Computed values

Crystal & Symmetry & Case & Method & Remark & Result \\
\hline
Cu$_3$Ni$_2$Mg(0001) surface & #166 & thickness t = 18.8 Å & DFT (LDA) & doubtful: it includes the strain energy of another functional's geometry & specific surface energy 1.75 J/m² \\
CuBaAs & #109 & phosphorus dopant on an arsenic site, site fraction 1/10 & DFT-HSE06 & - & computed largest energy gap near the Fermi level 0.733 eV; computed occupied-unoccupied gap 0.733 eV \\
Ga4TeSeS2 & Pm & - & rVV10 & - & ΔE$_f$ -0.57 eV per atom \\
Ni$_2$Ir & #139 & platinum dopant on a nickel site, site fraction 1/18 & DFT-r2SCAN & - & ΔE$_{sub}$ -0.04 eV \\
V2Se3 & P-1 & - & PBEsol+DMFT & not the ground state & highest long-lived on-site d-electron moment in the paramagnetic (PM) phase 2.319 μ_B; largest instantaneous d-shell moment m$_{inst}$ 2.658 μ_B; quasiparticle mass enhancement 3.452 \\
AuSrP(11$\bar{2}$0) surface & #187 & thickness t = 4.3 Å & DFT-PBEsol & - & specific surface energy 0.92 J/m² \\
NbHf$_2$TiO$_8$ & #1 & neutral hafnium monovacancy (site 1 of 2), calculated in a cell of 36 atoms & HISS & - & M$_{tot}$ per cell 1 μ_B; largest single-site spin moment (m$_{max}$) 0.659 μ_B \\
KLaSiS4 & P21 & Ca substituting for K, 1 in 4 & DFT-r2SCAN & - & ΔE$_{sub}$ 0.80 eV \\